DFT results

KNaZn2P2 (Pmma) / DFT (r2SCAN) (remark: without LO-TO splitting) / top zone-centre optical mode: 361 cm-1
KAuSe (Cmme) / r2SCAN+rVV10 (remark: without LO-TO splitting) / top zone-centre optical mode: 249 cm-1